DFT results

- ScAl2N3 in P-6m2, Hg substituting for Al (site 1 of 3), 1 in 12: BEEF-vdW theoretical largest eigenvalue gap in the neighborhood of the Fermi level 1.701 eV, theoretical gap between the highest occupied and lowest unoccupied levels 0.166 eV
- MnAg3S4(1 0 0) surface in #121, 14.0 Å thick layer: HSE12s largest atomic spin magnetic moment 3.700 μ_B
- La3Ni2Si3 in Cmcm: N12 density of states N(E) averaged over approximately E_F ± 0.4 eV 0.741 states/eV per atom
- In2Se, (001) thin film, with a thickness of about 9 Å: WC density of states N(E) averaged over approximately E_F ± 0.2 eV 0.367 states/eV per atom
- Nb3VGa2C2 in #156, Al_Ga center (next to 6 Ga, 3 Nb and 3 V), 1 out of 8: r²SCAN density of states N(E) averaged over approximately E_F ± 0.4 eV 0.437 states/eV per atom
- MnS5F in #1, isolated sheet, 1-layer slab: LDA net spin moment 0.51 μB/atom
- Pd5Sn2(1 1 0) surface in #72, 11.5 Å thick layer: HSE theoretical bandgap 0.00 eV
- Y6GaTe5(0 1 0) surface in #12, 12.8 Å thick layer: PET-OMat-S (machine-learned potential) surface formation energy 0.53 J/m²
- Ru2Co4PtGeSi4 in #107: MACE-MPA-0 (machine-learned potential) polycrystalline shear modulus in the Voigt-Reuss-Hill approximation 70.99 GPa, Young's modulus E in the Hill approximation 191.0 GPa, highest Γ-point phonon frequency of the simulation cell 365.9 cm⁻¹, enthalpy of mixing ΔH_mix from the P4mm end members RuCo2GeSi2 and RuCo2PtSi2 -38.73 meV per atom, Voigt-Reuss-Hill Poisson ratio ν_VRH 0.345, polycrystalline P-wave velocity 5.637 km/s
- LuAgSn(11-20) surface in #186, 9.2 Å thick layer: MACE-MPA-0 (machine-learned potential) surface formation energy 0.98 J/m²
- velikite (Cu2HgSnS4): AM05 (remark: doubtful: it includes the strain energy of another functional's geometry) formation energy per atom -0.27 eV atom⁻¹
- Mg2RuGa in P63/mmc, Mn substituting for Ru, 1 in 8: r²SCAN density of states N(E) averaged over approximately E_F ± 0.4 eV 0.537 states/eV per atom, spin polarisation in the vicinity of the Fermi level -2.94 %, net spin magnetization integrated over the cell 3.205 μ_B, largest atomic spin magnetic moment 3.893 μ_B
- InB3P2As2 in #38: GGA-PBEsol density of states N(E) averaged over approximately E_F ± 0.4 eV 0.076 states/eV per atom
- CsScCdBr6(11-20) surface in #149, 10.5 Å thick layer: GGA-PBEsol surface formation energy 0.15 J/m²
- Ag4SbSe4 in #12: GGA-PBEsol bulk modulus K 40 GPa
- HfSnPtSe6, neutral Se_Pt center in a sheet, 36-site supercell, all Δμ = 0 relative to the elemental phases: rev-vdW-DF2 (remark: doubtful: it includes the strain energy of another functional's geometry) E_form 1.41 eV